DFT results

r²SCAN-D4/SMD//B3LYP-D4 gives the aqueous cleavage of the Si-O bond of Si(OCH3)2(CH2OC(O)(C(CH3)(=CH2)))-OCH3 by OH⁻ (3 further explicit waters, etchant at 1 mol/L, associative path) (remark: this method missed its lab check) a ΔG‡(25 °C, largest rise from reactants or any earlier minimum) of 51.7 kJ mol⁻¹ and a per-bond log10 TST rate (rate in s⁻¹) for 1 M etchant at T = 25 °C of 3.7.
r²SCAN+rVV10 gives the reaction Si-CH3 + HCl → Si-Cl + CH4 of one molecule with one Si-CH3 bond in OSG network (SiCOH) of composition Si22C22O33H66 with as many CH3 groups as silicon atoms (at one 1.84 Å bond picked as typical, with the attacked Si bonded to 3 O and 1 C, and the leaving C to 3 H and 1 Si at angles of 109°, 112° and 112° to the bond, before the molecule comes) (remark: the glass is a bond-switching model) an attacked-Si Bader charge of 3.15 e and a Bader charge on the leaving C atom of -0.77 e.
TASK on r²SCAN+rVV10 geometries gives a shorted MFM stack of TaN(110)/o-Hf0.5Zr0.5O2(001) (Pca21)/TaN(110) (8 cation planes thick, ordered alloy, rock-salt TaN strained to fit the film, abrupt single-domain model, polarization counted from cubic fluorite) (remark: the same calculation in HSE06 missed its lab check) an electron Schottky barrier height with polarization pointing away from the interface of 1.90 eV, an electron injection barrier at the electrode to which the polarization points of 1.18 eV, a depth of the valence-band maximum below the electrode Fermi level (P away from the interface) of 3.43 eV and a hole injection barrier at the electrode to which the polarization points of 4.14 eV.
optB88-vdW//rev-vdW-DF2 gives AlH3Cl(a) + MoOCl2(a) → MoHOCl2(a) + AlH2Cl(a) on a Mo(110) surface (remark: this method puts whole depositions too far uphill; a bond is so stretched that an adsorbate may be little more than its pieces; a pose with a barely broken bond is lower) a reaction energy for separately adsorbed reactants and products of -0.37 eV.
harmonic transition-state theory on optB88-vdW//rev-vdW-DF2 gives AlH(CH3)2Cl* + TiCl3* → Al(CH3)2Cl* + TiHCl3* on Al3Ti(110) (Al termination) (remark: the same calculation in rev-vdW-DF2 missed its lab check on barriers; further bonds break past the saddle) a log10 of the site-normalized forward rate constant in s⁻¹ at unit coverages, 200 °C of 6.3, a log10 of the site-normalized forward rate constant in s⁻¹ at unit coverages, 300 °C of 7.5 and a log10 of the site-normalized forward rate constant in s⁻¹ at unit coverages, 400 °C of 8.4.
transition-state theory on r²SCAN+rVV10 gives one He atom in amorphous Si3N4 (at one cell's bottleneck, in a ring of 4 Si and 4 N atoms, centred 1.75 Å from the nearest atom of the undisturbed glass, closest contact He to N 1.98 Å) (remark: not checked against measurements; a learned potential made the glass; uncertain by an order of magnitude or more; a real film may be far more permeable) a log₁₀[P/(mol m⁻¹ s⁻¹ Pa⁻¹)] (that cell, dilute gas, 25 °C) of -51.2, a log₁₀[P/(mol m⁻¹ s⁻¹ Pa⁻¹)] (that cell, dilute gas, 200 °C) of -37.1, a log₁₀[P/(mol m⁻¹ s⁻¹ Pa⁻¹)] (that cell, dilute gas, 400 °C) of -30.0 and a log₁₀[P/(mol m⁻¹ s⁻¹ Pa⁻¹)] (that cell, dilute gas, 900 °C) of -22.8.
rev-vdW-DF2 on r²SCAN+rVV10 geometries predicts that the reaction Zr-O + NH3 → Zr-NH2 + H-O of one molecule with one Zr-O bond in ZrO2 (amorphous) (at one 2.03 Å bond picked for a low transition state, with the attacked Zr bonded to 7 O, and the leaving O to 3 Zr at angles of 106° and 110° to the bond) (remark: the same calculation in r2SCAN+rVV10 missed its lab check on reaction energies; a learned potential made the glass; other bonds change too; the search is unsure in glasses with a metal; the attacked bond doesn't fully break) has an E(product) − E(empty glass) − E(free molecule) of 0.12 eV.
rev-vdW-DF2 gives ZrCp2Cl2 adsorbed on bare Cu(111) (coverage 1.14 per nm², intact) (remark: the same calculation in r2SCAN+rVV10 missed its lab check) an adsorbate binding energy Eb (more negative = stronger binding) of -0.74 eV.